Within Boltzmann equation in r2SCAN, BeGeP2 (I-42d) is found to have a coherence fraction κ_C/(κ_P + κ_C) at 300 K from r2SCAN BTE calculations of 0.36 %, a max/min LTC anisotropy at 300 K (DFT-r2SCAN + BTE) of 1.05, a smallest principal value of the lattice thermal conductivity tensor at 300 K from the Boltzmann transport equation with r²SCAN of 66.55 W m-1 K-1, a mean phonon Γ/ω at 300 K (r2SCAN BTE) of 0.21 %, a direction-averaged lattice contribution to the thermal conductivity at 300 K from Boltzmann transport theory at the r2SCAN level of 67.73 W m-1 K-1 and an average lattice thermal conductivity at 300 K for a grain size of 20 nm (r2SCAN) of 6.74 W m-1 K-1.

Within r2SCAN, Cd2Ge2AsP3 (C2) is found to have a modulus of rigidity of 37 GPa and a Young's modulus of 94 GPa.